Simulation summary

- Ag3TaSe4 (P-43m): r2SCAN and r2SCAN+rVV10 highest linear electro-optical (Pockels) coefficient 0.30 pm/V, maximum n³r 3.57 pm/V, largest n³r divided by the dielectric constant along the field 0.65 pm/V, n 2.274
- ordered MgSe₀.₇₅S₀.₂₅ (Pmn2₁): r2SCAN and r2SCAN+rVV10 highest linear electro-optical (Pockels) coefficient 1.29 pm/V, maximum n³r 11.1 pm/V, largest n³r divided by the dielectric constant along the field 1.59 pm/V
- BiScO3 (R3c): DFT (r2SCAN) highest linear electro-optical (Pockels) coefficient 14.9 pm/V, maximum n³r 186 pm/V, largest n³r divided by the dielectric constant along the field 6.20 pm/V
- ordered CuGa₀.₅Al₀.₅Se₂ (I4̄): DFT (r2SCAN) highest linear electro-optical (Pockels) coefficient 2.58 pm/V, maximum n³r 59.7 pm/V, largest n³r divided by the dielectric constant along the field 5.84 pm/V
- α-NaVO₃: DFT (r2SCAN) highest linear electro-optical (Pockels) coefficient 0.00 pm/V, maximum n³r 0.00 pm/V, largest n³r divided by the dielectric constant along the field 0.00 pm/V
- ZnTiN₂ (I4̄2d): DFT (r2SCAN) highest linear electro-optical (Pockels) coefficient 6.12 pm/V, maximum n³r 122 pm/V, largest n³r divided by the dielectric constant along the field 8.41 pm/V
- YSiF₇ (P2₁): DFT (r2SCAN) highest linear electro-optical (Pockels) coefficient 1.11 pm/V, maximum n³r 3.42 pm/V, largest n³r divided by the dielectric constant along the field 0.51 pm/V
- eulytine-type Bi₄Ge₃O₁₂: DFT (r2SCAN) highest linear electro-optical (Pockels) coefficient 1.09 pm/V, maximum n³r 9.36 pm/V, largest n³r divided by the dielectric constant along the field 0.61 pm/V, n 2.051 [measured: refractive index 2.15 (298 K)]
- ordered Mg₀.₅Zn₀.₅Se₀.₅S₀.₅ (R3m): DFT (r2SCAN) highest linear electro-optical (Pockels) coefficient 1.60 pm/V, maximum n³r 18.0 pm/V, largest n³r divided by the dielectric constant along the field 2.30 pm/V
- Nb3Sb(PO4)6 (R3): DFT (r2SCAN) highest linear electro-optical (Pockels) coefficient 3.73 pm/V, maximum n³r 23.6 pm/V, largest n³r divided by the dielectric constant along the field 1.92 pm/V
- CsTlBr4 (P212121): r2SCAN and r2SCAN+rVV10 highest linear electro-optical (Pockels) coefficient 5.07 pm/V, maximum n³r 34.3 pm/V, largest n³r divided by the dielectric constant along the field 4.57 pm/V
- 4H-SnS₂: r2SCAN and r2SCAN+rVV10 highest linear electro-optical (Pockels) coefficient 1.30 pm/V, maximum n³r 19.9 pm/V, largest n³r divided by the dielectric constant along the field 2.60 pm/V